Simulation summary

Q: What does GGA-PBEsol give for Cl substituting for Co at the coincidence interface of Si-terminated CoSi2(111) with N-terminated wurtzite AlN(000-1) (areal solute density 1/1.10 nm⁻², commensurate 9:13 surface cells, θ = 13.9°, ε(AlN) = 0.7%, 0.7%) (remark: not checked against measurements; an idealized interface, with no sites tried inside the AlN; may depend strongly on the coverage)?
A: The energy of the solute at its most stable segregation site minus that on a substitutional site in bulk CoSi2 is -1.32 eV.

Q: What does r²SCAN give for P substituting for Co at the coincidence interface of Si-terminated CoSi2(111) with bcc Ta(110) (solute on the most open Co site, interfacial coverage 1 atom / 1.22 nm², surface cells matched 5:8, rotation 24.7°, Ta strained 0.5% and -1.5%) (remark: not checked against measurements; an idealized interface, with no sites tried inside the Ta)?
A: The ΔE_seg from a substitutional site in bulk CoSi2 (negative = attractive) is 0.24 eV.

Q: What does r²SCAN give for ruthenium substituting for cobalt at the Σ5 (310)[001] symmetric tilt grain boundary in fluorite CoSi2 (one solute per 0.89 nm² of boundary area) (remark: not checked against measurements)?
A: The energy of the solute at its most stable segregation site minus that on a substitutional site in bulk CoSi2 is -1.34 eV.